HfV2N3 (Immm, no. 71) by r²SCAN → volume per atom 10 Å3/atom
RhPt6Ge (I4mm, no. 107) by r²SCAN → volume per atom 15 Å3/atom